First-principles data

MoNbTi2N2 (Imm2) | PET-OMAD-S (machine-learned potential) | lowest optical phonon at the zone centre (negative if imaginary) 144.0 cm⁻¹
InAg2 (Cmcm), (001) plane strained biaxially by +1.5%, remaining dimensions unchanged | SevenNet-0 (machine-learned potential) | lowest optical phonon at the zone centre (negative if imaginary) 43.17 cm⁻¹
TaTi3CN3 (P4/mmm) | SevenNet-l3i5 (machine-learned potential) | lowest optical phonon at the zone centre (negative if imaginary) 131.5 cm⁻¹
BaCu2SiS3Se (P1) | PET-MAD-S 1.6 (machine-learned potential) | lowest optical phonon at the zone centre (negative if imaginary) 43.12 cm⁻¹
ilmenite-type zinc metasilicate, under 5 GPa pressure | r2SCAN+D3(BJ) | lowest optical phonon at the zone centre (negative if imaginary) 161.0 cm⁻¹ | mean electronic relative permittivity 3.503 | long-wavelength refractive index (mean over directions) 1.871 | birefringence (extraordinary less ordinary index) 0.019 [experiment: ZnSiO3 (amorphous) at ambient pressure: refractive index 1.65 (at 589 nm)]
ordered ZnS0.6Te0.4 (C2), uniaxial [010] strain of +1.5% | Stillinger-Weber (force field) | lowest optical phonon at the zone centre (negative if imaginary) 104.7 cm⁻¹
Ga3Ir2Ti3 (P-62m), in the unit cell of Ti3Co2Ga3 | r2SCAN meta-GGA | lowest optical phonon at the zone centre (negative if imaginary) 120.7 cm⁻¹
ordered YCo2Al0.5Ga1.5 (Amm2), in the unit cell of Y2Rh4AlGa3 | r2SCAN meta-GGA | lowest optical phonon at the zone centre (negative if imaginary) 71.76 cm⁻¹